Computed values

## bilayer of GaSe-type Ga2SSe (S-Ga-Ga-Se from the bottom) on ZrS2 with its upper layer shifted 5/12 of the cell's long diagonal from AbC CaaC stacking, sites lettered from the bottom, anions in capitals, strained to a common lattice, AbC AbbA is at 1/3
r2SCAN+rVV10 results
remark: not checked against measurements
energy relative to AbC AbbA stacking: 10.38 meV per unit cell
interlayer separation measured between the facing planes of atoms: 3.125 Å
potential step ΔV (upper minus lower vacuum): 264.8 mV